Computed values

- TiPdZn6 (C2/m): r²SCAN ⟨d⟩ from the Zn site to its 12 NNs 2.740 Å
- Pd5Zn (C2/m): GGA-PBEsol ⟨d⟩ from the Zn site to its 12 NNs 2.724 Å
- Ni3ZnAg2Cu9 (Cm): GGA-PBEsol ⟨d⟩ from the Zn site to its 12 NNs 2.619 Å
- PdZn2 (C2/m): r²SCAN ⟨d⟩ from the Zn site to its 12 NNs 2.706 Å